DFT results

Task: estimate the r²SCAN+rVV10 result for the ligand transfer F* + HI → I* + HF, which hands I to a top Si atom (originally bonded to 3 O and 1 F) on amorphous SiO2 with 4.1 F per nm² (1.45 nm² cell) (remark: one patch of a glass that a learned potential made; the surface is metastable, as it has a lower form).
Answer: I-Si separation at the saddle point (bond formed in the reaction) 2.83 Å, H-F separation at the saddle point (bond formed in the reaction) 1.06 Å, interatomic H-I distance in the activated complex (bond cleaved by the reaction) 2.00 Å, interatomic F-Si distance in the activated complex (bond cleaved by the reaction) 1.86 Å and lower bound on the imaginary-mode wavenumber of the transition state 211 cm-1